Calculated properties

compound, space group, system, theory, remark, relative enthalpy ΔH vs. the Pa-3 polymorph [meV/atom]
fluorite-type silicon(IV) oxide, #225, under 8 GPa, PBE+D3, doubtful: it includes the strain energy of another functional's geometry, 732.5